crystal, space group, case, theory, remark, result
InGaZnO4, P2/m, "Zn on Ga's site next to a vacancy of O, Ga and Zn ordered in rows, charge -1, on the O site with 2 Ga at 1.88 to 2.15 Å and 2 Zn at 1.97 Å", r2SCAN meta-GGA, "such values missed their lab check, which had only other elements", "initial-state shift in Zn 2p core-electron binding energy (ΔCEBE) from its perfect-crystal value, for a single atom 0.8 Å from the defect center 0.13 eV; average change in zinc 2p binding energy from its perfect-crystal value for 2 atoms 2.1 Å from the defect center (initial-state approximation) 0.41 eV; initial-state shift in Ga 2p core-electron binding energy (ΔCEBE) from its perfect-crystal value, for a single atom 2.7 Å from the defect center -0.21 eV; average change in gallium 2p binding energy from its perfect-crystal value for 2 atoms 3.4 Å from the defect center (initial-state approximation) -0.46 eV; average change in zinc 2p binding energy from its perfect-crystal value for 2 atoms 3.5 Å from the defect center (initial-state approximation) -0.40 eV"
wurtzite ZnO, P63mc, "Li on Zn's site next to Mg on Zn's site, charge -1", r2SCAN meta-GGA, "such values missed their lab check, which had only other elements", "average change in zinc 2p binding energy from its perfect-crystal value for 2 atoms 2.7 Å from the defect center (initial-state approximation) -0.53 eV; average change in zinc 2p binding energy from its perfect-crystal value for 2 atoms 2.8 Å from the defect center (initial-state approximation) -0.49 eV; initial-state shift in Zn 2p core-electron binding energy (ΔCEBE) from its perfect-crystal value, for a single atom 3.9 Å from the defect center -0.47 eV; average change in zinc 2p binding energy from its perfect-crystal value for 2 atoms 4.6 Å from the defect center (initial-state approximation) -0.48 eV"